Calculated properties

## NbSi2 (P6222, hexagonal), Cr_i diffusion
DFT-r2SCAN results
chromium Bader net charge in the minimum-energy state: -0.50 e
magnetic moment of Cr in the lowest-energy state: 0 μ_B
relaxation volume in the lowest-energy state: 16.4 Å3
nearest chromium-silicon separation in the lowest-energy state: 2.15 Å
nearest chromium-niobium separation in the lowest-energy state: 2.53 Å

## PtAl2 (Fm-3m), Cr on Al's site
DFT-r2SCAN results
q_Bader(Cr): 0.89 e
Cr site moment, m(Cr): 3.43 μ_B
V_rel: 1.2 Å3
closest Cr-Pt contact: 2.59 Å
closest Cr-Al contact: 2.96 Å